Calculated properties

CCSD(T)//PBE0-D3(BJ) predicts that the gas-phase reaction GaMe2(nPr) → GaHMe2 + propene (remark: the same calculation in ωB97M-V missed its lab check) has an enthalpy of activation, ΔH‡, at T = 298 K for one step of 136.2 kJ mol⁻¹.
PBE0-D3(BJ) predicts that the gas-phase reaction PtMe2(cod) + NH3 → PtMe(NH2)(cod) + CH4 (cod: 1,5-cyclooctadiene) (remark: not checked against measurements; the barrier from the reactants' complex may be much higher) has a Δ‡H (one step, 298 K, from separated reactants) of 145.5 kJ mol⁻¹ and a ΔS‡ (298 K, 1 bar), one step, relative to separated reactants of -157 J/(mol K).